{"compound": "YScCTe", "space_group": "P-6m2", "method": "MS1", "DOS near EF (about ±0.2 eV) [states/eV per atom]": 0.170}
{"compound": "Rb2PdF2Br2", "space_group": "Pmm2", "system": "constrained to the Rb2PdF2Cl2 lattice", "method": "r2SCAN", "computed smallest direct gap [eV]": 1.537}
{"compound": "Sr2Sb2O5", "space_group": "C2/m", "method": "N12", "θD^el [K]": 241.8}
{"compound": "Ti2Ru3AgAl2", "space_group": "I-4m2", "method": "PBEsol", "enthalpy of formation [eV per atom]": -0.58}